1. Sr₂ZnMoO₆ [C2/m]: DFT (r2SCAN) E(VB) − E(VB−1) 0.01 eV